Calculated properties

crystal  space group  system  theory  remark  isotropic ¹³⁹La hyperfine coupling a [MHz]  axial ¹³⁹La hyperfine coupling b (A∥ = a + 2b) [MHz]
hexagonal lanthanum oxide  P3̄m1  Mn substituting for La, charge -1, spin 5/2, about C3v symmetry, nucleus: La with 7 O at 2.37 to 2.82 Å, 3.91 Å from the atom with the most spin, mean of 6 alike  r2SCAN on HSE06 geometries  hardly checked against measurements for such a metal; the isotropic part lacks core polarization  0.51  0.16
monoclinic hafnium oxide  -  La–Si defect pair (La_Hf–Si_Hf), charge 0, spin 1/2, about C1 symmetry, nucleus: La with 7 O at 2.22 to 2.60 Å, part of the defect, 4.41 Å from the atom with the most spin  DD-PBE0 on HSE06 geometries  a lower, rearranged state exists; the isotropic part lacks core polarization  36.5  9.82